{"compound": "Ag₂CuAsS₄", "space_group": "I4̄", "system": "Hg substituting for Ag (site 1 of 2), 1 in 8", "method": "BEEF-vdW", "remark": "doubtful: it includes the strain energy of another functional's geometry", "substitution energy [eV]": 0.77}
{"compound": "B2 VRu", "space_group": "Pm-3m", "system": "Mn substituting for V, 1 in 16", "method": "r²SCAN", "remark": "doubtful: the cells may be in different spin or electronic states, so their differences needn't come from the stated change", "substitution energy [eV]": -1.23}